| Crystal | Space group | experiment | Functional | Result |
|---|---|---|---|---|
| Hg1 Mo1 Te2 | P63/mmc, no. 194 | - | HSE06 hybrid DFT | computed smallest direct band-gap energy Eg,dir 1.53 eV; computed band gap with SOC 1.31 eV |
| Ge2 Mo1 N4 | P63/mmc, no. 194 | - | r2SCAN meta-GGA | computed smallest direct band-gap energy Eg,dir 1.77 eV |
| Al1 Ga1 S3 | Cc, no. 9 | - | HSE06 hybrid DFT | computed smallest direct band-gap energy Eg,dir 3.40 eV |
| HfSiO4 | Cmcm | HfSiO4 (amorphous): band gap = 6.0 eV | HSE06 hybrid DFT | computed smallest direct band-gap energy Eg,dir 5.30 eV; computed band gap with SOC 4.94 eV |
| K2 Nb1 O6 Ta1 | Cm, no. 8 | KTa0.5Nb0.5O3 (alloy): band gap = 3.6 eV | HSE06 hybrid DFT | computed smallest direct band-gap energy Eg,dir 3.97 eV; computed band gap with SOC 3.67 eV; mass density 5.80 g/cm³; decomposition energy (negative if stable) 1 meV per atom |
| N3 P1 Sr2 | Cmce, no. 64 | - | HSE06 hybrid DFT | computed smallest direct band-gap energy Eg,dir 3.56 eV |
| Cs2 Se3 V1 | C2/m, no. 12 | - | HSE06 hybrid DFT | computed smallest direct band-gap energy Eg,dir 2.32 eV; computed band gap with SOC 2.28 eV |
| As2 K4 Zn1 | R-3m, no. 166 | - | HSE06 hybrid DFT | computed smallest direct band-gap energy Eg,dir 1.49 eV; computed band gap with SOC 1.41 eV |
| MgIn4ON4 | Imm2 | - | HSE06 hybrid DFT | computed smallest direct band-gap energy Eg,dir 0.75 eV; computed band gap with SOC 0.75 eV |
| Sc2W3O12 | Pbcn | - | HSE06 hybrid DFT | computed smallest direct band-gap energy Eg,dir 5.86 eV; computed band gap with SOC 5.75 eV |
| Li5Zn2N3 | R3m | - | HSE06 hybrid DFT | computed smallest direct band-gap energy Eg,dir 1.99 eV |
| Al2 Be1 Ge2 O8 | I41/acd, no. 142 | - | HSE06 hybrid DFT | computed smallest direct band-gap energy Eg,dir 5.66 eV |
| Ba5 O13 Sn4 | I4/mmm, no. 139 | - | HSE06 hybrid DFT | computed smallest direct band-gap energy Eg,dir 3.20 eV; computed band gap with SOC 2.91 eV |
| Ag2 F4 Zn1 | Fd-3m, no. 227 | - | HSE06 hybrid DFT | computed smallest direct band-gap energy Eg,dir 2.94 eV |
| O2 Pb1 Zn1 | P3121, no. 152 | - | HSE06 hybrid DFT | computed smallest direct band-gap energy Eg,dir 3.04 eV; computed band gap with SOC 2.73 eV |
| KRaZrSbO6 | P4/nmm | - | HSE06 hybrid DFT | computed smallest direct band-gap energy Eg,dir 4.85 eV |